We ran HSE06 hybrid DFT on the V(O)–Nb(Hf) pair in monoclinic hafnium oxide (4-fold Hf-coordinated O site, mean distance 2.20 Å, total magnetic moment 0 μB for q = +1 and 1 μB for q = 0) and found that its transition level above valence band (+1/0) is 3.89 eV and its transition level below conduction band (+1/0) is 1.83 eV.
When Ta(CH3)2Cl2 on Si-terminated TaSi2(10-12) is calculated with rev-vdW-DF2 (remark: the surface itself rearranges; some starts fell apart, so it may be short-lived), the Ta-H bond length within the adsorbate is 2.14 Å and the longest Ta-Cl bond length within the adsorbate is 2.76 Å.
When Au on Mo's site in free-standing monolayer 2H-MoSe2 is calculated with dielectric-dependent range-separated hybrid r²SCAN (remark: such values missed their lab check), the transition level above valence band (+2/+1) is -0.25 eV, the transition level below conduction band (+2/+1) is 2.69 eV, the transition level relative to the vacuum level (+2/+1) is -6.24 eV, the transition level above valence band (+1/0) is 0.74 eV, the transition level below conduction band (+1/0) is 1.70 eV and the transition level relative to the vacuum level (+1/0) is -5.25 eV.
When gaseous Y(iPr-fmd)3 (iPr-fmd: N,N'-diisopropylformamidinato) is calculated with PBE0-D3(BJ), the Y-N distance (centre to ligand) is 2.355 Å, the intrinsic atomic orbital charge on the central Y is 1.30 e and the Bader charge on the central Y is 2.24 e.
When the reaction [C6H6N]* + HfCl4 → Cl* + [C6H6N]HfCl3 at a full inhibitor layer of aniline (bound by aniline → C6H6N* + ½ H2; 4.3 per nm²), less one molecule per cell, on clean NiAl(110) (at a gas pressure of 10 Pa, in a 0.92 nm² simulation cell) is calculated with transition-state theory on r²SCAN+rVV10 (remark: not checked against measurements; from a constrained structure, not a true saddle; with estimated vibrations), the Arrhenius activation energy of the reaction from the adsorbed state (250 °C) is 0.53 eV, the log10 of the prefactor of the reaction from the adsorbed state in s⁻¹ (250 °C) is 13.1, the log10 of the rate constant of the reaction from the adsorbed state in s⁻¹ (250 °C) is 8.0, the log10 of the reverse rate constant in s⁻¹ (250 °C) is 6.6 and the log10 of the reaction probability per collision (250 °C) is -3.3.
We ran rev-vdW-DF2 on Al(CH3O)I on Al-terminated Al3Ta(110) (remark: this method missed its lab check) and found that its formation energy (against Al(s), CH4(g), H2O(g), HI(g) and H2(g)) is -2.26 eV.
We ran rev-vdW-DF2//r²SCAN+rVV10 on butylphosphonic acid adsorbed on Cu2O(100) model of the Cu native oxide, with 5.6 bridging OH sites per nm² (A = 1.43 nm² per cell) (remark: not checked against measurements) and found that its molecular adsorption energy (negative if bound) is -1.38 eV.
We ran r²SCAN+rVV10 on the reaction [C2H3O2]* + Ru(C6H6)(chd) → [C2H3O2]Ru(C6H6)* + chd (Ru(C6H6)(chd) = (benzene)(1,3-cyclohexadiene)ruthenium) at a full inhibitor layer of acetic acid (bound by AcOH + OH* → C2H3O2* + H2O; 0.7 per nm²) on model SiOCH: methylated a-SiO2, 2.8 Si-CH3 nm⁻², 1.4 OH nm⁻² (A = 1.45 nm² per cell) (remark: not checked against measurements; from a constrained structure, not a true saddle; one patch of a glass that a learned potential made; the products lie above the transition state; the slab may have a lower form) and found that its transition-state energy (relative to the separated reactants) is 2.57 eV.
When the first intermediate in the aqueous cleavage of the Si-O bond of Si(OH)-O at a bridgehead of the cage Si(OSiH2O)3SiH (a cluster model of SiO2) by acid hydrolysis with H3O⁺ (3 further explicit waters, etchant at 1 mol/L, associative path; at this point: adduct) is calculated with ωB97M-V/SMD//B3LYP-D4, the Si-O Wiberg bond order (bond to the leaving group) is 0.68, the intrinsic atomic orbital charge on the central Si is 1.88 e and the intrinsic atomic orbital charge on the leaving O is -1.01 e.
When an In atom (bonded to 5 O at 2.07 to 2.17 Å) in low-density amorphous InGaZnO4 (4.75 g/cm³) (non-defective cell, melt-quench realization 8) is calculated with r²SCAN with semicore states (remark: such values missed their lab check, which had only other elements; a learned potential made the glass), the quadrupole coupling C_Q of ¹¹⁵In is -112 MHz.
When C(Zn) in zinc-blende ZnSe (space group F-43m, no. 216) is calculated with r2SCAN meta-GGA (remark: this charge state isn't settled), the local moment on the C atom (charge +1, in its PAW sphere) is 0.38 μB, the local moment on the C atom (charge -1, in its PAW sphere) is 0.34 μB and the local moment on the C atom (charge -3, in its PAW sphere) is 0.38 μB.
When the etch step *AlI + *I → AlI2(g) (the Al is an adatom, and takes I from the terrace) on Al(111) with 3.6 I/nm² on the terrace (surface area of 1.10 nm² per cell) is calculated with r²SCAN+rVV10 (remark: not checked against measurements; another form of the site takes a further ligand with no barrier; other bonds change too; the saddle may be that of another motion), the reverse barrier (from the adsorbed products) is 0.31 eV.
We ran B2GP-PLYP-D3(BJ)//ωB97X-D3(BJ) on gaseous Ta(NMe2)3⁻ (doublet, anion of: tris(dimethylamido)tantalum) (remark: spin-contaminated; an electronic state is unsure; the ion is at best metastable) and found that its electronic energy of the quartet relative to the doublet is 0.28 eV.
When the N(O)–F(O) pair in wurtzite zinc oxide (charge +1, spin 1/2, about Cs symmetry, nucleus: N with 4 Zn at 1.91 to 2.04 Å, part of the defect and with the most spin) is calculated with HSE06 hybrid DFT, the principal ¹⁴N hyperfine value (smallest in size) is -11.9 MHz, the principal ¹⁴N hyperfine value (middle in size) is -12.3 MHz, the principal ¹⁴N hyperfine value (largest in size) is 82.7 MHz and the core-polarization part of the isotropic ¹⁴N hyperfine coupling is -32.5 MHz.
We ran r²SCAN+rVV10//rev-vdW-DF2 on the reaction Mo(PhEt)2* + O* → Mo(cyclo[C(CHCH3)CHCHCHCHCH])(PhEt)* + OH* on Mo(321) (PhEt: ethylbenzene) (remark: the same calculation in rev-vdW-DF2 missed its lab check; the barrier may be too low, as DFT didn't follow the whole path) and found that its activation barrier from the separately adsorbed reactants is 1.45 eV.
We ran PBEsol on HSE06 geometries on Zr(Al) in α-alumina (space group R-3c, no. 167) (charge -1, spin 1, about C3 symmetry, nucleus: O with 3 Al at 1.78 to 1.91 Å and 1 Zr at 2.12 Å, 2.12 Å from the atom with the most spin, mean of 3 alike) and found that its isotropic ¹⁷O hyperfine coupling a is 1.69 MHz, its axial ¹⁷O hyperfine coupling b (A∥ = a + 2b) is 2.07 MHz, its quadrupole coupling eQVzz/h of ¹⁷O is 2.23 MHz and its net spin on the atom (in its Voronoi cell) is 0.102 electrons.
We ran r2SCAN meta-GGA on an In atom (neighbours O at 2.08, 2.08, 2.21 and 2.37 Å; nearest metal In at 3.06 Å; 2.01 Å from the defect) with the most spin in its sphere at an O vacancy (charge +1; the missing O was bonded to 4 In; nearest metals In at 2.0 Å, In at 2.3 Å, In at 2.4 Å, In at 2.8 Å and In at 4.0 Å) in amorphous form of In2O3 (remark: a learned potential made the glass; it may ionize in a larger cell; this form is never the stable one in HSE06) and found that its net s spin on the atom (in its PAW sphere) is 0.107 electrons, its net p spin on the atom (in its PAW sphere) is 0.066 electrons and its net d spin on the atom (in its PAW sphere) is 0.002 electrons.
When Cl/c-TaN(100) (cubic phase) with 1.3 Cl atoms nm⁻² adsorbed on the originally clean surface (surface area of 0.77 nm² per cell) is calculated with r²SCAN+rVV10 (remark: the starting surface has a lower form), the mean Bader charge (added Cl bonded to 1 Ta) is -0.69 e and the mean Cl-Ta bond length (added Cl bonded to 1 Ta) is 2.415 Å.
When the aqueous conversion of [Cu(SO3)(H2O)3] (square pyramidal, doublet, ligand bound by 2 O) to [Cu(SO3)(H2O)4] (trigonal bipyramidal, doublet, ligand bound by 1 S) (balanced by liquid water; ligand, in any protonation state: sulfite) is calculated with LC-ωPBE-D3(BJ)/SMD//B3LYP-D4 with no outer waters (remark: not checked against measurements), the standard Gibbs energy change at 25 °C is 4.7 kJ/mol.
We ran ωB97M-V/SMD//B3LYP-D4 on the aqueous cleavage of the B-O bond of [B(OH)3-OSiH3]⁻ (a cluster model of borosilicate glass) by F⁻ (3 further explicit waters, etchant at 1 mol/L, dissociative path) (remark: this method missed its lab check; continuum solvation is poor at so high a charge) and found that its gas-phase electronic part of the Gibbs energy barrier at 25 °C is 206.8 kJ/mol, its continuum solvation part of the Gibbs energy barrier at 25 °C is -218.9 kJ/mol, its zero-point part of the Gibbs energy barrier at 25 °C is 13.5 kJ/mol, its thermal enthalpy part of the Gibbs energy barrier at 25 °C is -5.3 kJ/mol and its entropic (-TΔS) part of the Gibbs energy barrier at 25 °C is 64.8 kJ/mol.
When one H atom captured in an O vacancy in a-InGaZnO_x (In:Ga:Zn = 2:3:1) (q = -1, H–In = 1.75 Å, H–Ga = 1.86 Å, nearest O at 2.34 Å from H) is calculated with r2SCAN meta-GGA (remark: a learned potential made the glass; this method's wavenumbers just missed their lab check), the highest harmonic wavenumber of H is 1754 cm-1 and the Bader charge of H is -0.41 e.
We ran HSE06 hybrid DFT on substitutional F at the O site in a-InGaZnO with In:Ga:Zn = 1:3:2 (O site with Ga–O = 1.89 Å and Zn–O = 1.99, 1.99, 2.00 Å before defect formation) (remark: a learned potential made the glass; not checked against measurements; one site in one model; the ion has left its site, so it's more like an interstitial near a neutral vacancy; includes a lasting rearrangement of the glass) and found that its transition level below conduction band (+1/-1) is -0.63 eV.
We ran scalar-relativistic r²SCAN on an isolated pair of neutral Se and Pb atoms (lowest electronic state found) and found that its energy of the next electron configuration found above the lowest (0.9 Å apart) is 0.93 eV.
When the reaction Al* + 3 F* + 2 pyridine(g) → AlF3(py)2(g) (py = pyridine) at the added Al atom (originally bonded to 5 F) on α-AlF3(01-12) with an added AlF3 monomer (surface area of 1.92 nm² per cell) is calculated with ωB97M-V//r²SCAN+rVV10 (remark: not checked against measurements), the overall reaction energy per atom removed is 0.54 eV.